DFT results

α-cristobalite SiO2(101) with 4.9 single silanols per nm², reaction O-W(NtBu)2(NMe2)* + N2H4 → O-W(NtBu)2(NHNH2)* + HNMe2 (co-reactant's ligand exchange; following O-H* + W(NtBu)2(NMe2)2 → O-W(NtBu)2(NMe2)* + HNMe2; the grafted W is bonded to one O of the surface), 1.63 nm² cell
functional: r2SCAN+rVV10
vacuum-aligned highest occupied eigenvalue of the slab in the final state without any gas-phase product: -5.76 eV
energy of the slab's lowest unoccupied state relative to the vacuum level after reaction and removal of any gas-phase product: -1.79 eV
change in slab dipole per cell along the outward normal from before to after the step, once any volatile product has left: 0.05 e Å